DFT results

Formula  Case  Functional  Remark  Ru 3d5/2 core-level binding energy (CLBE, Fermi-level reference, aligned to one measured peak) [eV]  Ru 3d5/2 CLS relative to the substrate component [eV]
Ru(0001) surface with a 1/4 ML p(2×2) oxygen adlayer in hcp hollow sites  surface Ru atom (bonded to H and 9 Ru, and to Si of the adsorbate; 1.2 Å below the adsorbate-free surface's top heavy atom) beside reacted SiH2Cl2 (split into ClHSi (on O and Ru), H (on Ru) and Cl (on Ru)), adsorbed at a surface density of 0.99 × 10¹⁴ per cm²  RPBE ΔSCF on r²SCAN+rVV10 geometries  its lab check passed, but had no case like this; other products may be lower  279.76  -0.24